DFT results

1. Au1 In1 P2 (R3m): revPBE mean density of states in a window of roughly ±0.2 eV centred on E_F 0.545 states/eV per atom, mean magnitude of the group velocity on the Fermi surface 6.180 10⁵ m/s
2. SrTi2HfO6 (P4/mmm): PBE mean density of states in a window of roughly ±0.2 eV centred on E_F 0.453 states/eV per atom
3. Ag2 Cu1 Sn1 (Pmm2), +1% uniaxial strain along [001], other dimensions held: PBEsol mean density of states in a window of roughly ±0.2 eV centred on E_F 0.274 states/eV per atom, strain energy per atom 0.650 meV/atom, uniaxial stress σ (positive in tension) 1.303 GPa
4. L12 Pt3Zn (Pm-3m): r2SCAN mean density of states in a window of roughly ±0.2 eV centred on E_F 0.880 states/eV per atom